Calculated properties

Task: estimate the PBEsol + Boltzmann transport result for RhSi(010) (MnP prototype) with randomly placed, subsequently annealed O atoms at an areal density of 15.6 per nm² (mean of 2 realizations, slab cross-section 142 Å²) (remark: the same calculation in r2SCAN missed its lab check on pure metals).
Answer: diffuseness 1 - p of electron scattering (share of drift momentum lost, 0 if specular) 0.911, added resistivity times thickness per surface of a thick film (averaged over current directions) 174.52 μΩ cm nm, added resistivity times thickness per surface of a thick film (current along [100]) 301.94 μΩ cm nm and added resistivity times thickness per surface of a thick film (current along [001]) 47.19 μΩ cm nm

Q: What does PBEsol on rescaled r2SCAN geometries give for the V_Si–O complex in Mo3Si (trimolybdenum silicide) [Pm-3n] (remark: not checked against measurements)?
A: The log10 of the vacancies per host atom needed to trap half of the O (100 °C) is -30.9, the log10 of the vacancies per host atom needed to trap half of the O (400 °C) is -17.5 and the log10 of the vacancies per host atom needed to trap half of the O (800 °C) is -11.2.

Q: What does B2GP-PLYP-D3(BJ)//ωB97X-D3(BJ) give for the splitting of a free GeH(OH)3 molecule into neutral Ge(OH)3 and H fragments (remark: not checked against measurements)?
A: The bond dissociation energy at 0 K is 3.46 eV.

Q: What does DFT (r2SCAN) give for SiO2 (silicon dioxide) [P3121] (alpha-quartz, compressed in the [0001] direction with the remaining stresses relaxed to zero) (remark: past the first instability in r2SCAN)?
A: The true compressive stress (at 14% compressive strain) is 14.5 GPa, the true compressive stress (at 16% compressive strain) is 15.6 GPa, the true compressive stress (at 18% compressive strain) is 16.1 GPa, the true compressive stress (at 19% compressive strain) is 16.2 GPa, the true compressive stress (at 20% compressive strain) is 16.1 GPa and the true compressive stress (at 22% compressive strain) is 16.1 GPa.

Task: estimate the LAK on r2SCAN geometries result for an O atom (bonded to 2 In, 1 Ga and 1 Zn; 3.57 Å from the defect) at an O vacancy (charge 0; the missing O was bonded to 1 In, 1 Ga and 1 Zn; nearest metals Zn at 1.7 Å, Ga at 1.7 Å, In at 2.5 Å, Ga at 2.6 Å and In at 2.9 Å) in amorphous InGaZnO4 (remark: such values missed their lab check; a learned potential made the glass; includes a lasting rearrangement of the glass).
Answer: quadrupole coupling C_Q of ¹⁷O 1.26 MHz

Q: What does transition-state theory on r2SCAN+rVV10 give for the reaction Hf(NMe2)4 → C8H23HfN4* + H* (by C-H scission; Hf(NMe2)4 = tetrakis(dimethylamido)hafnium) at a full inhibitor layer of diethyl sulfide (bound by Et2S → C2H5S* + C2H5*; 2.5 per nm²), less one molecule per cell, on bare Ru(0001) (1.57 nm² cell, gas at 10 Pa) (remark: not checked against measurements; assumes that the H is carried off; no path to this product was searched; the inhibitors move aside, over an unknown barrier; with estimated vibrations)?
A: The log10 of the net rate per site in s⁻¹, ignoring competing reactions (150 °C) is 0.7, the log10 of the net rate per site in s⁻¹, ignoring competing reactions (250 °C) is -0.7 and the log10 of the net rate per site in s⁻¹, ignoring competing reactions (350 °C) is -1.6.

Q: What does hybrid DFT (HSE06) give for a substitutional copper dopant in c-elemental silicon (charge 0, spin 1/2, about Cs symmetry, nucleus: Si with 4 Si at 2.34 to 2.36 Å, 2.34 Å from the atom with the most spin, mean of 2 alike) (remark: not the lowest state that a search found; not HSE06's ground state; may be spin-contaminated; sensitive to the k-mesh)?
A: The net spin on the atom (in its Voronoi cell) is 0.036 electrons, the net s spin on the atom (in its PAW sphere) is 0.001 electrons, the net p spin on the atom (in its PAW sphere) is 0.011 electrons and the net d spin on the atom (in its PAW sphere) is 0.003 electrons.

Q: What does r2SCAN-D4/SMD//B3LYP-D4 with no outer waters give for the stepwise complex formation equilibrium [NiF2(H2O)4] + F⁻ ⇌ [NiF3(H2O)3]⁻ + H2O in aqueous medium (remark: the same calculation in ωB97M-V/SMD missed its lab check; the method's mean absolute error on like measurements is 8.8 log units)?
A: The log10 of the binding constant at 25 °C is 8.9.

Task: estimate the ωB97M-V without VV10//ωB97X-D3(BJ) result for gaseous Hf(NMe2)(OH)3 (name: (dimethylamido)trihydroxohafnium) (remark: not checked against measurements).
Answer: mean static electronic polarizability 13.0 Å³

Task: estimate the B2GP-PLYP-D3(BJ)//ωB97X-D3(BJ) result for gaseous Fe(C2Me2)(CO)3⁺ (quartet, cation of: (2-butyne)tricarbonyliron) (remark: a ground state's spin is unsure).
Answer: electronic energy of the doublet relative to the quartet -0.02 eV

Task: estimate the ωB97M-V/SMD//B3LYP-D4 with no outer waters result for the aqueous [Cu(C6H6NO6)(H2O)]²⁻ ion (roughly tetrahedral, singlet, ligand bound by 1 amine N and 2 carboxyl O; ligand, in any protonation state: nitrilotriacetate).
Answer: intrinsic atomic orbital charge on Cu 0.72 e, intrinsic atomic orbital charge on the nitrilotriacetate ligand -2.70 e, intrinsic atomic orbital charge on the water ligand -0.02 e and intrinsic atomic orbital charge on the most positive H 0.418 e

Task: estimate the PBEsol on rescaled r2SCAN geometries result for an unsupported 1.16-nm-thick nanosheet with (100) faces, made of Ir (iridium) [Fm-3m] (slab of 6 atomic layers, ordered N adlayer (6.7 atoms/nm²) on the top surface, 300 K, transport along [011]) (remark: not checked against measurements).
Answer: ballistic conductance per width (Fermi level shifted by -0.2 eV) 19.2 G₀/nm, ballistic conductance per width (Fermi level shifted by -0.1 eV) 17.6 G₀/nm, ballistic conductance per width (Fermi level shifted by +0.1 eV) 19.3 G₀/nm and ballistic conductance per width (Fermi level shifted by +0.2 eV) 19.2 G₀/nm

Q: What does HSE06 ΔSCF on r2SCAN+rVV10 geometries give for a Si atom (in C3H7Cl2Si; bonded to C and 2 Cl, and to O of the surface) of the adsorbed product of the step O-H* + Si(nPr)Cl3 → O-Si(nPr)Cl2* + HCl on hydroxylated α-Al2O3(0001) termination with 15.3 μ-OH/nm² (adsorbed at an areal density of 0.73/nm²) (remark: not checked against measurements; the product may have lower forms)?
A: The core-level Si 2p3/2 binding-energy shift (relative to Si bonded to C and 3 Cl in gaseous Si(nPr)Cl3) is -2.35 eV.

Task: estimate the scalar-relativistic r2SCAN result for the isolated neutral B–Ca diatomic system (lowest-lying state found, unrestricted orbitals).
Answer: net number of unpaired spins (1.4 Å apart) 1, net number of unpaired spins (1.5 Å apart) 1, net number of unpaired spins (1.6 Å apart) 1, net number of unpaired spins (1.8 Å apart) 3, net number of unpaired spins (2 Å apart) 3 and net number of unpaired spins (2.2 Å apart) 3

Task: estimate the PBE0-D3(BJ)//ωB97X-D3(BJ) result for the homogeneous gas reaction GeCl4 + H → GeCl3 + HCl (abstraction by H).
Answer: reaction enthalpy at 298 K -47.4 kJ/mol

Q: What does DD-r2SCAN give for a fluorine dopant on an oxygen site in monoclinic zirconium oxide (most favourable atomic arrangement for each defect charge) (remark: not checked against measurements)?
A: The relaxation volume (charge +1, Fermi level at the valence band top) is -0.5 Å³, the relaxation volume (charge +1, Fermi level at the conduction band bottom) is -0.2 Å³, the slope of the formation energy with tensile biaxial strain in the (001) plane (charge +1, Fermi level at the valence band top) is 18 meV/% and the slope of the formation energy with tensile strain under uniaxial stress along [100] (charge +1, Fermi level at the valence band top) is 32 meV/%.

Q: What does r2SCAN + T-matrix and Boltzmann transport give for a phosphorus dopant on a hafnium site in monoclinic hafnium dioxide [P21/c] (charge state -1, off-center P, free-carrier scattering neglected, defect concentration 1×10²⁰ cm⁻³) (remark: this method missed its lab check on dopants that give free carriers; the defect's scattering is probably a little low; the host's anharmonic force constants fit less well than usual)?
A: The mean phonon-defect scattering rate from the force-constant change alone (1.5 THz) is 3.4 ns⁻¹, the mean phonon-defect scattering rate from the force-constant change alone (2 THz) is 15 ns⁻¹, the mean phonon-defect scattering rate from the force-constant change alone (3 THz) is 66 ns⁻¹, the mean phonon-defect scattering rate from the force-constant change alone (4 THz) is 71 ns⁻¹, the mean phonon-defect scattering rate from the force-constant change alone (6 THz) is 81 ns⁻¹ and the mean phonon-defect scattering rate from the force-constant change alone (8 THz) is 100 ns⁻¹.

Q: What does DFT (PBEsol) give for wurtzite Al0.75Sc0.25N co-doped with Hf on 8.33% of cation sites and C on 8.33% of anion sites (zero stress, one Al32Sc12Hf4C4N44 special quasirandom structure (SQS)) (remark: not checked against measurements)?
A: The lattice constant a is 3.299 Å and the lattice constant c is 4.929 Å.

Task: estimate the scalar-relativistic r2SCAN result for the isolated neutral N–Rh diatomic system (lowest state found, E(AB) − E(A) − E(B)) (remark: not checked against measurements).
Answer: interaction energy (0.15 Å apart) 10327.8 eV, interaction energy (0.2 Å apart) 6065.8 eV, interaction energy (0.25 Å apart) 3803.6 eV, interaction energy (0.3 Å apart) 2482.2 eV, interaction energy (0.35 Å apart) 1685.3 eV and interaction energy (0.4 Å apart) 1188.2 eV

Q: What does HISS give for Si4O5N2/Si(001) interface with a nearby oxygen vacancy (0.3 Å into the amorphous Si4O5N2 from interface 1, total charge 0, reaction: Si-Si + H2O → Si-OH + H-Si) (remark: one path at one site in one model; an end point may not be fully relaxed; more than one step, with one saddle converged; the path dips below its start; not checked against measurements)?
A: The forward barrier is 0.60 eV.

Q: What does r2SCAN+rVV10 give for a wurtzite AlN(0001) film sandwiched between two Al(111) electrodes under short-circuit boundary conditions (10 cation planes in the film, lattice mismatch taken up by straining the fcc aluminum, sharp-interface monodomain model) (remark: not checked against measurements)?
A: The lower principal strain of the electrode to fit the film (positive if tensile) is -2.9 % and the higher principal strain of the electrode to fit the film (positive if tensile) is -2.9 %.

Task: estimate the PBE0-D3(BJ)//ωB97X-D3(BJ) result for the gas-phase dissociative ionization e⁻ + POBr → PO⁺ + Br + 2 e⁻ (remark: not checked against measurements).
Answer: thermochemical threshold energy at 0 K 11.76 eV

Task: estimate the DFT (r2SCAN) result for an O vacancy in amorphous Ga-Zn oxide (Ga:Zn = 1:2) (156-atom sample no. 4, Fermi level at the conduction band minimum, against ½O2) (remark: a learned potential made the glass; not checked against measurements).
Answer: formation energy at the most stable site (charge +2) 2.63 eV and formation energy at the most stable site (charge 0) 2.97 eV

Q: What does PW6B95-D3(BJ)//ωB97X-D3(BJ) give for the exit-channel complex of the gas-phase TiF4 + Zn(C2H5)2 → Ti(C2H5)F3 + Zn(C2H5)F ligand exchange (multiplicity = 1) (remark: not checked against measurements)?
A: The enthalpy at 298 K relative to the separated reactants is -37.2 kJ/mol.